Computed values

compound  symmetry  case  functional  remark  result
GaSc₂Te  P2₁/m  (001) facet  the study of adsorption in HSE06 (starting from r2SCAN's structures)  -  O adsorption energy (HSE06) -2.23 eV
Au₃C₂Ti₃  P6₃/mmc  (0001) facet  the study of adsorption in HSE06 (starting from r2SCAN's structures)  on one of two sides that nearly tie  O adsorption energy (HSE06) 3.02 eV
C₅Hf₃Ta₂  Immm  (105) facet  the study of adsorption in HSE06 (starting from r2SCAN's structures)  -  O adsorption energy (HSE06) 0.26 eV
In₂N₄SiZn  Pna2₁  (010) facet  the study of adsorption in HSE06 (starting from r2SCAN's structures)  -  O adsorption energy (HSE06) 2.08 eV; S adsorption energy (HSE06) -0.40 eV; oxygen adsorption energy minus sulfur adsorption energy with the HSE06 hybrid functional 2.48 eV
Ca3AlN3  P21/c  (100) surface  the study of adsorption in HSE06 (starting from r2SCAN+rVV10's structures)  -  O adsorption energy (HSE06) 0.35 eV; S adsorption energy (HSE06) -2.10 eV; oxygen adsorption energy minus sulfur adsorption energy with the HSE06 hybrid functional 2.45 eV
ordered In₀.₈₇₅Al₀.₁₂₅As  F-43m  (110) facet  the study of adsorption in HSE06 (starting from r2SCAN+rVV10's structures)  -  O adsorption energy (HSE06) 0.36 eV; S adsorption energy (HSE06) -0.02 eV; oxygen adsorption energy minus sulfur adsorption energy with the HSE06 hybrid functional 0.39 eV
Ag2ZnSnS4  Pc  (010) surface  the study of adsorption in HSE06 (starting from r2SCAN+rVV10's structures)  -  O adsorption energy (HSE06) 2.43 eV; S adsorption energy (HSE06) 1.07 eV; oxygen adsorption energy minus sulfur adsorption energy with the HSE06 hybrid functional 1.37 eV
Ru₃Ta₂Zn₂  I4/mmm  (001) facet  the study of adsorption in HSE06 (starting from r2SCAN's structures)  -  O adsorption energy (HSE06) 1.02 eV
TiPd8  I4/mmm  (110) surface, slab: large  the study of adsorption in HSE06 (starting from r2SCAN's structures)  -  O adsorption energy (HSE06) 1.50 eV; adsorption energy E_ads of CO calculated with the HSE06 hybrid functional -1.72 eV; atomic oxygen adsorption energy minus CO adsorption energy with the HSE06 hybrid functional 3.22 eV
ordered Cd₀.₈Zn₀.₂Te  R3m  (11-20) facet  the study of adsorption in HSE06 (starting from r2SCAN+rVV10's structures)  -  O adsorption energy (HSE06) 2.04 eV; S adsorption energy (HSE06) 0.75 eV; oxygen adsorption energy minus sulfur adsorption energy with the HSE06 hybrid functional 1.29 eV
wurtzite-derived N₃SbZn₂  -  (100) facet  the study of adsorption in HSE06 (starting from r2SCAN+rVV10's structures)  -  O adsorption energy (HSE06) 2.72 eV; S adsorption energy (HSE06) 0.39 eV; oxygen adsorption energy minus sulfur adsorption energy with the HSE06 hybrid functional 2.33 eV
Ge3Si  I-42d  (102) surface  the study of adsorption in HSE06 (starting from r2SCAN's structures)  -  O adsorption energy (HSE06) -0.13 eV